Simulation summary

compound & symmetry & method & remark & volume per atom [Å3/atom] \\
\hline
Sc2InN3 & C2/m & DFT-PBEsol & - & 11.6 \\
ZrSe & P4/nmm & GFN1-xTB (tight binding) & doubtful: it relaxed to a cell whose proportions differ from the given one's by over 8% & 22.3 \\
Cs2BaZn2Se4 & C2/m, No. 12 & PET-OMAD-S (machine-learned potential) & - & 32.5 \\
YPd2AgGa2 & P-3m1, No. 164 & DFT-PBEsol & - & 17.4 \\